Be2Ge2P3Sb in C2 / r2SCAN-L / volume 19.3 Å³/atom
TiNi$_6$Ga in P4/mmm / PET-OMat-S (machine-learned potential) / volume 11.5 Å³/atom